Computed values

Cu2PbSiO6 [R3], on the lattice of Cu2SnSiO6
functional: PBEsol
electronic density of states near the Fermi level (within about 0.2 eV): 0.518 states/eV per atom
spin polarisation near the Fermi level: -98.45 %
maximum spin magnetic moment on a single atom: 0.617 μB

Mn2IrPd [P4/mmm, tetragonal]
functional: PET-OMat-S (machine-learned potential)
remark: not the ground state
minimum optical phonon frequency ω_min at the Γ point (imaginary modes negative): 116.6 1/cm

MoRu [Amm2, orthorhombic]
functional: PBEsol
electronic density of states near the Fermi level (within about 0.2 eV): 1.106 states/eV per atom

S [P3121]
functional: PBE+D3(BJ)
minimum optical phonon frequency ω_min at the Γ point (imaginary modes negative): 133.1 1/cm

Cs4HfZrI12 [R-3m, rhombohedral], +1% (10-10) biaxial strain
functional: PET-OMat-S (machine-learned potential)
volume per atom: 48.9 Å³/atom

Ti2CSi [R-3m, rhombohedral], +0.8% (0001) biaxial strain
functional: PBE
theoretical band gap: 0.00 eV

Hf4TiC2N3 [R3m], -0.75% uniaxial strain along [0001]
functional: PET-MAD-S 1.6 (machine-learned potential)
volume per atom: 11.5 Å³/atom

beta-cristobalite silica [Fd-3m, cubic], -1.2% axial strain in the [001] direction
functional: B3LYP
theoretical band gap: 7.32 eV
observed: unstrained SiO2 (quartz, P3121): band gap = 9.0 eV (approximate)

Mn2FeCo9 [P4/mmm, tetragonal]
functional: MEAM (force field)
Hill shear modulus: 76.02 GPa
modulus of elasticity (Hill average): 202.0 GPa
elastic constant C11: 264.8 GPa
elastic constant C12: 165.2 GPa
elastic constant C13: 161.3 GPa
elastic constant C33: 264.4 GPa

ScInAlGaN4 [P2/m, monoclinic]
functional: WC
formation energy from the elements: -0.96 eV/atom

rock-salt titanium nitride [Fm-3m, cubic], +2% axial strain in the [001] direction
functional: PBE+D3(BJ)-ATM
density of states at the Fermi level: 0.423 states/eV per atom
average electron speed at the Fermi level: 7.104 10⁵ m/s
strain energy Es: 6.779 meV/atom
uniaxial normal stress (compression negative): 10.95 GPa

EuLaCo2Ge4 [Immm, orthorhombic]
functional: PBE+U
maximum spin magnetic moment on a single atom: 6.640 μB